Computed values

1. pristine AlN (10-10) facet, I atom (bonded to Si, and to Al of the surface) of intact adsorbed SiH2I2, coverage 1.08 per nm²: r2SCAN+rVV10 (remark: at best metastable, as a reacted form is lower) bond length I-Si 2.84 Å, bond length I-Al (to the surface) 2.66 Å, height above the adsorbate-free surface's top heavy atom 2.5 Å